amorphous InGaZnO4 of low density (5.53 g/cm³), Zn atom (bonded to 4 O; 2.62 Å from the defect) at interstitial H (charge -1; as a hydroxyl; nearest metals In at 2.5 Å, Ga at 2.5 Å, Ga at 2.6 Å, Zn at 2.6 Å and In at 3.1 Å)
functional: HSE06 on r²SCAN geometries
remark: such values missed their lab check; a learned potential made the glass; metals trap two of the electrons, and in HSE06 such forms are almost never as stable as charge +1; includes a lasting rearrangement of the glass
⁶⁷Zn quadrupolar coupling constant C_Q: 24.9 MHz